{"formula": "α-quartz SiO2(0001) with 9.7 F per nm²", "case": "etch step (*O)SiF3 + HF(g) + NH3(g) → *OH + NH3(g) + SiF4(g) (HF breaking the last Si-O back bond, with NH3 as the proton's relay; once the site has reacted with 1 HF), 1.44 nm² cell", "xc": "transition-state theory on rev-vdW-DF2//r2SCAN+rVV10", "remark": "r2SCAN+rVV10 missed its lab check on barriers; a barrierless path may exist; the products lie above the transition state", "log10 of the first-order rate constant in s⁻¹ for crossing the barrier, starting from an intermediate, at 25 °C": 1.4, "log10 of the first-order rate constant in s⁻¹ for crossing the barrier, starting from an intermediate, at 250 °C": 6.1, "log10 of the first-order rate constant in s⁻¹ for crossing the barrier, starting from an intermediate, at 600 °C": 8.7}